We ran GGA-PBEsol on a neutral O interstitial in HfZrN2 (P-6m2) (36-atom cell, from the pure elements) and found that its E_form is -0.7 eV. We ran PET-MAD-S 1.6 (machine-learned potential) on orthorhombic TaV2C3 (No. 71) and found that its bulk modulus is 238 GPa. When a nanosheet of 3R-tungsten disulfide (1 layer) is calculated with optB88-vdW, the CBM depth below vacuum is 4.0 eV. When neutral V_P in orthorhombic GaAlNP (No. 25) (32-atom cell) is calculated with GGA-PBEsol (remark: doubtful), the density of states within about 0.4 eV of the Fermi energy is 0.150 states/eV per atom. When the (010) surface of Al2Se3 (Cc) (13.4 Å film) is calculated with r²SCAN, the CBM depth below vacuum is 3.9 eV. We ran PET-OMAD-S+D3(BJ) (machine-learned potential) on the (010) surface of HfTiO4 (P21212) (5.1 Å film) and found that its surface energy is 1.5 J m⁻². When a (110)-oriented cubic boron nitride surface (No. 216) (9.0 Å film) is calculated with HSEsol, the E_vac − E_VBM is 7.6 eV. We ran GGA-PBEsol on a (110)-oriented CsCl-type rubidium iodide surface (15.4 Å film) and found that its surface energy is 0.1 J m⁻². When neutral W_Ta in hexagonal WTaS2Se2 (No. 187) (24-atom cell) is calculated with rev-vdW-DF2, the density of states within about 0.4 eV of the Fermi energy is 0.302 states/eV per atom. When a (111)-oriented fcc ruthenium surface (10.9 Å film) is calculated with GGA-PBE (remark: doubtful: it includes the strain energy of another functional's geometry), the surface energy is 2.3 J m⁻². When stage-2 lithiated graphite (LiC12) is calculated with LDA, the enthalpy of formation is 0.0 eV/atom. When Zn5S3SeTe (Imm2) is calculated with PET-OMat-S (machine-learned potential), the enthalpy of formation is -0.7 eV/atom. When a neutral Al-on-As antisite (site 1 of 5) in Ga4Al4P3As5 (Pm) (32-atom cell) is calculated with LDA, the calculated energy gap between occupied and unoccupied states is 0.000 eV. We ran WC on a (001) thin film of nickel hydride (about 11 Å thick) and found that its E_vac − EF is 4.9 eV. We ran MACE-MPA-0 (machine-learned potential) on SnGeSTe (Cm) and found that its maximum zone-centre phonon frequency ω_max of the modelled cell is 199.4 cm-1. When a sheet of HfZr2SnSe8 (C2/m) (1 layer) is calculated with r²SCAN+rVV10, the CBM depth below vacuum is 5.6 eV. When tetragonal Co2NiFe (No. 123) is calculated with PET-OMat-S (machine-learned potential), the volume per atom is 11 A^3/atom. When a (11-20)-oriented α-silver gallium oxide surface (4.5 Å film) is calculated with r²SCAN, the CBM depth below vacuum is 4.2 eV. When MoP (P63/mmc) is calculated with MACE-MPA-0 (machine-learned potential), the enthalpy of formation is -0.6 eV/atom. When orthorhombic ZrTi2O (No. 65) is calculated with GGA-PBEsol, the density of states within about 0.2 eV of the Fermi energy is 0.658 states/eV per atom and the average band velocity magnitude at EF is 2.843 10⁵ m/s. We ran HSE06@PBE on a (010)-oriented monoclinic GaAlAs2 surface (No. 8) (8.0 Å film) and found that its E_vac − E_VBM is 5.7 eV. We ran GGA-PBE on a (100)-oriented tetragonal Co2NiAl surface (No. 139) (3.6 Å film) and found that its density of states within about 0.2 eV of the Fermi energy is 1.039 states/eV per atom, its spin polarisation of the electronic states near the Fermi level is -51.60 % and its largest on-site spin moment is 1.500 μB. When B_C (site 2 of 2) in trigonal TiMoCN (No. 156) (1 in 8) is calculated with PET-MAD-S 1.6 (machine-learned potential), the substitution energy is 0.7 eV. We ran GLLB-SC on a nanosheet of monoclinic W2SSe3 (No. 12) (1 layer) and found that its mh* (harmonic average over directions) is 0.420 m0. We ran GGA-PBE on the (010) surface of Ga (Cmce) (11.5 Å film) and found that its density of states within about 0.2 eV of the Fermi energy is 0.568 states/eV per atom. When monoclinic Hf3NbS8 (No. 10) is calculated with PBE+D3(BJ), the density of states within about 0.4 eV of the Fermi energy is 0.241 states/eV per atom. We ran TPSS on Zn4TeSe2O (P-42m) and found that its volume per atom is 21 A^3/atom. We ran PBE+D3(BJ) on monoclinic Y2Te5 (No. 11) and found that its density of states within about 0.4 eV of the Fermi energy is 0.224 states/eV per atom. We ran GGA-PBE on a (001)-oriented B1 cadmium oxide surface (4.7 Å film) (remark: doubtful: it includes the strain energy of another functional's geometry) and found that its surface energy is 0.5 J m⁻². Experimentally, CdO (Fm-3m) has a mean surface energy of 0.5 J/m² (rough surface enthalpy from heat of dissolution of powder, heat of solution calorimetry). We ran SevenNet-l3i5 (machine-learned potential) on tetragonal YZnAsO (No. 129) and found that its enthalpy of formation is -1.8 eV/atom. We ran PBE+D3(BJ) on monoclinic potassium hexachloroniobate(V) (No. 4) and found that its a-axis lattice constant is 6.730 Å, its lattice parameter b is 10.25 Å and its lattice parameter c is 6.730 Å. When trigonal ZrSSe (No. 156) is calculated with HSE06@PBE, the calculated band gap is 1.5 eV. When ZrSSe (P-3m1) is measured, the band gap is 1.46 eV (single crystal, n-type, approximate).